Simulation summary

At the r²SCAN level, tetragonal MgHgSn2P4 [I-4, tetragonal] shows a smallest principal value of the conduction-band effective mass tensor of 0.10 mₑ, an electron effective mass in the heaviest direction of 0.11 mₑ, an interband spacing to the next-higher band at the electron band edge of 1.04 eV, a minimum energy separation to the next conduction band for states near the CBM of 0.96 eV, an abs(E_c↑ − E_c↓) of 0.00 eV and a minimum eigenvalue of the hole effective-mass tensor of 0.53 mₑ.